Calculated properties

TPSS run on Co4HfV3 (Im-3m) finished: density of states within about 0.4 eV of the Fermi level = 0.952 states/eV per atom, spin polarisation near the Fermi level = 71.67 %, largest spin moment on one atom = 1.190 μB
LDA run on HfZr3Ga4Sb4 (I4mm) finished: density of states within about 0.4 eV of the Fermi level = 0.645 states/eV per atom
r2SCAN run on Co2AgAl (Fmmm) finished: density of states within about 0.4 eV of the Fermi level = 0.474 states/eV per atom, spin polarisation near the Fermi level = -29.83 %, highest zone-centre vibration of the computed cell = 302.4 cm⁻¹, largest spin moment on one atom = 1.691 μB
PBEsol+SOC run on La2CoIrGe2 (P-4m2) finished: density of states within about 0.4 eV of the Fermi level = 0.734 states/eV per atom, largest spin moment on one atom = 0.670 μB, largest orbital moment on one atom, in size = 0.002 μB
optB88-vdW run on Ag3In3Te5Se (Cm) finished: density of states within about 0.4 eV of the Fermi level = 0.467 states/eV per atom
PBEsol run on Ta3NbAu6 (Amm2) finished: density of states within about 0.4 eV of the Fermi level = 0.670 states/eV per atom, shear modulus (Hill average) = 63.72 GPa, Young's modulus (Hill average) = 172.8 GPa, highest zone-centre vibration of the computed cell = 196.4 cm⁻¹, energy of mixing from Nb2Au3 and Ta2Au3 in the I4/mmm structure = -0.942 meV/atom, Poisson's ratio (Hill average) = 0.356
optB88-vdW run on Ir3S8 (R-3) finished: density of states within about 0.4 eV of the Fermi level = 0.287 states/eV per atom
AM05 run on La8AgAuAl2 (I4/mmm), +4.5% shear strain between [100] and [001] finished: density of states within about 0.4 eV of the Fermi level = 1.081 states/eV per atom
PBEsol run on W2AlGaS8 (Cm), +2.25% shear strain between [010] and [100] finished: density of states within about 0.4 eV of the Fermi level = 0.191 states/eV per atom, energy relative to the unstrained cell = 1.351 meV/atom, shear stress = 1.068 GPa
TM run on Fe2SnGe (Immm) finished: density of states within about 0.4 eV of the Fermi level = 0.664 states/eV per atom
HSE12s run on Pd3Hf (Pm-3m) (remark: doubtful: the average over energy may be far from the value at the Fermi level itself, and can even change the other way) finished: density of states within about 0.4 eV of the Fermi level = 0.305 states/eV per atom
LAK run on Pt3Se4S4 (R3) finished: density of states within about 0.4 eV of the Fermi level = 0.485 states/eV per atom
LDA+SOC run on Mg4IrMn (I422) finished: density of states within about 0.4 eV of the Fermi level = 0.810 states/eV per atom, largest spin moment on one atom = 3.358 μB, largest orbital moment on one atom, in size = 0.037 μB
PBEsol run on Mo3WSe12 (P-1) finished: density of states within about 0.4 eV of the Fermi level = 0.467 states/eV per atom, shear modulus (Hill average) = 47.39 GPa, Young's modulus (Hill average) = 113.1 GPa, Poisson's ratio (Hill average) = 0.194, longitudinal speed of sound in a polycrystal = 4.308 km/s, transverse speed of sound in a polycrystal = 2.656 km/s
SOGGA run on TaVCu6Zn4 (I4/mmm), at 20 GPa finished: density of states within about 0.4 eV of the Fermi level = 0.441 states/eV per atom
r2SCAN+D3(BJ)+SOC run on SbN2SeS (C2/m) finished: density of states within about 0.4 eV of the Fermi level = 0.325 states/eV per atom
PBEsol run on Cu3Au-type Pt3Sn finished: density of states within about 0.4 eV of the Fermi level = 0.338 states/eV per atom
TM run on ZrWSn2S8 (C2/m) finished: density of states within about 0.4 eV of the Fermi level = 0.377 states/eV per atom
LDA run on Pt4Ag (C2/m) finished: density of states within about 0.4 eV of the Fermi level = 1.192 states/eV per atom
r2SCAN run on Nb6CuAg3 (Amm2) finished: density of states within about 0.4 eV of the Fermi level = 0.598 states/eV per atom, highest zone-centre vibration of the computed cell = 246.5 cm⁻¹, energy of mixing from Nb3Cu2 and Nb3Ag2 in the I4/mmm structure = 16.66 meV/atom
AM05 run on TiFeIrGa (F-43m) finished: density of states within about 0.4 eV of the Fermi level = 0.352 states/eV per atom
PBEsol run on TaAg (C2/m) finished: density of states within about 0.4 eV of the Fermi level = 0.889 states/eV per atom, highest zone-centre vibration of the computed cell = 184.7 cm⁻¹
vdW-DF-cx run on Y2Ti2SiGe (Imma) finished: density of states within about 0.4 eV of the Fermi level = 1.087 states/eV per atom
r2SCAN run on BaCaP2As2 (P-1) finished: density of states within about 0.4 eV of the Fermi level = 0.157 states/eV per atom, shear modulus (Hill average) = 24.41 GPa, Young's modulus (Hill average) = 62.35 GPa, highest zone-centre vibration of the computed cell = 397.9 cm⁻¹, energy of mixing from BaPAs and CaPAs in the P21/m structure = 48.94 meV/atom, Poisson's ratio (Hill average) = 0.277
HSE06 run on LiMg3Ge8 (R-3m) finished: density of states within about 0.4 eV of the Fermi level = 0.129 states/eV per atom
mBEEF run on RhPdO2 delafossite finished: density of states within about 0.4 eV of the Fermi level = 0.158 states/eV per atom
HSE06 run on LiNi2AsP (Cmcm) finished: density of states within about 0.4 eV of the Fermi level = 0.371 states/eV per atom
r2SCAN+rVV10 run on NiSn2 (I4/mcm) finished: density of states within about 0.4 eV of the Fermi level = 0.423 states/eV per atom
r2SCAN+rVV10 run on Ca3Sc2O7 (I4/mmm) finished: density of states within about 0.4 eV of the Fermi level = 0.831 states/eV per atom
PBEsol run on Nb6C2ON3 (Cm), +2.4% biaxial strain in the (001) plane finished: density of states within about 0.4 eV of the Fermi level = 0.163 states/eV per atom, energy relative to the unstrained cell = 21.93 meV/atom, mean in-plane stress, positive in tension = 12.35 GPa
r2SCAN run on Pb2GeSn (R-3m) finished: density of states within about 0.4 eV of the Fermi level = 0.193 states/eV per atom
WC run on HfNi2Si2 (Fmmm) finished: density of states within about 0.4 eV of the Fermi level = 0.561 states/eV per atom